Simulation summary

When tetragonal intermetallic Al$_3$NiPt$_4$ (I4/mmm, tetragonal) is calculated with PET-OMat-S (machine-learned potential) (remark: doubtful: the cell and its end members may not have kept one structure), the E$_{mix}$ (ref. NiPt and AlPt, both P4/mmm) is -114.8 meV atom⁻¹.